Calculated properties

Calculations on monoclinic Cs₂MgPbSe₂S₂ [C2, monoclinic] with HSE06 yield a frequency of the highest optical mode at Γ in the computed cell of 315.7 cm-1 and a mixing enthalpy with respect to I-42m Cs₂MgPbSe₄ and I-42m Cs₂MgPbS₄ of 3.825 meV per atom.
With HSE06, we obtain for triclinic Ru₃As₇P₅ [P1, triclinic] a frequency of the highest optical mode at Γ in the computed cell of 445.3 cm-1 and a mixing enthalpy with respect to P-1 RuP₄ and P-1 RuAs₄ of 33.57 meV per atom.
Calculations on monoclinic Al₂Ga₂GeAs₂Se [C2, monoclinic] with optB88-vdW yield a frequency of the highest optical mode at Γ in the computed cell of 363.6 cm-1.
With PET-OMAD-S (machine-learned potential), we obtain for In2GaP2Sb [P1] a frequency of the highest optical mode at Γ in the computed cell of 340.7 cm-1.
With HSE06+D3, we obtain for monoclinic InBr₂Cl [C2, monoclinic] a frequency of the highest optical mode at Γ in the computed cell of 257.7 cm-1 and a mixing enthalpy with respect to C2/m InCl₃ and C2/m InBr₃ of 2.400 meV per atom.
With r2SCAN, we obtain for tetragonal LuInV₂O₈ [I-4, tetragonal] a frequency of the highest optical mode at Γ in the computed cell of 835.8 cm-1 and a mixing enthalpy with respect to I41/a LuVO₄ and I41/a InVO₄ of 2.737 meV per atom.
With r2SCAN, we obtain for Hf2Nb5VS12 [P1] a frequency of the highest optical mode at Γ in the computed cell of 425.5 cm-1 and a mixing enthalpy with respect to R-3 HfNb₃S₆ and R-3 HfV₃S₆ of 4.053 meV per atom.
Calculations on cubic Tl₂SBr₆ [Fm-3m, cubic] with HSE06 yield a frequency of the highest optical mode at Γ in the computed cell of 299.9 cm-1.
Calculations on monoclinic Cs₆Au₂IBr₃ [C2, monoclinic] with HSE06 yield a frequency of the highest optical mode at Γ in the computed cell of 75.86 cm-1 and a mixing enthalpy with respect to Immm Cs₃AuI₂ and Immm Cs₃AuBr₂ of 2.189 meV per atom.
With r2SCAN, we obtain for tetragonal CoGa₂Se₄ [I-42m, tetragonal] (+1.5% biaxial strain in the (001) plane, other dimensions held) a frequency of the highest optical mode at Γ in the computed cell of 280.8 cm-1, a largest local magnetic moment (spin contribution) of 2.399 μ_B, an E_strain of 3.556 meV per atom and a mean in-plane stress σ_∥ (positive = tensile) of 1.544 GPa.
Calculations on trigonal FrRb₂H₃ [P-3m1, trigonal] with PBEsol yield a frequency of the highest optical mode at Γ in the computed cell of 719.2 cm-1.
Calculations on hexagonal NaLiO₂ [P-6m2, hexagonal] with PBEsol yield a frequency of the highest optical mode at Γ in the computed cell of 739.2 cm-1.
With r2SCAN, we obtain for rhombohedral sodium bismuth disulfide [R-3m, rhombohedral] a frequency of the highest optical mode at Γ in the computed cell of 257.5 cm-1.
Calculations on SnGe3Te4 [R3m] with PBEsol yield a frequency of the highest optical mode at Γ in the computed cell of 134.7 cm-1 and a mixing enthalpy with respect to R3m GeTe and R3m SnTe of 21.36 meV per atom.
With r2SCAN, we obtain for monoclinic AuCuGa₂TeSe₃ [Cm, monoclinic] a frequency of the highest optical mode at Γ in the computed cell of 245.6 cm-1 and a mixing enthalpy with respect to I-42m AuCuGa₂Te₄ and I-42m AuCuGa₂Se₄ of 10.45 meV per atom.
Calculations on SiGe3 [I-42d] with LDA yield a frequency of the highest optical mode at Γ in the computed cell of 400.5 cm-1.